CuBS2 (P41212)
functional: r2SCAN+rVV10
volume: 14.6 Å³/atom

strontium tantalum oxide (SrTa2O6) (I4/mmm)
functional: hybrid DFT (HSE06)
net magnetic moment: 0.00 μB/atom

Cs2BeSiTe4 (C2)
functional: r2SCAN+rVV10
volume: 37.5 Å³/atom

Ir2Si3S3 (R-3)
functional: a search for surface states (r2SCAN)
remark: may differ on a face or cut of like energy
calculated part of the gap that surface states fill: 0.50 eV
calculated reach of filled surface states into the gap: 0.00 eV
calculated reach of empty surface states into the gap: 0.50 eV